Y₂IrNi in P2₁/m, (100) face, 5.2 Å film by r²SCAN -> density of states within about 0.2 eV of the Fermi energy 0.651 states/eV per atom